Calculated properties

RuCo (No. 166), [11-20]–[1-100] shear strain: +5.4%
functional: PBEsol
remark: not the ground state
average nearest-neighbour interatomic distance: 2.521 Å
shortest Ru nearest-neighbour distance: 2.521 Å
longest center-to-vertex distance in the Ru coordination polyhedron: 2.641 Å

TiMoSe3Te, 2D sheet, lattice fixed to that of WMoSe3Te
functional: PBEsol
average nearest-neighbour interatomic distance: 2.543 Å
thickness d from the bottommost to the topmost atom: 3.571 Å
average Ti-site bond length (6 nearest neighbors): 2.560 Å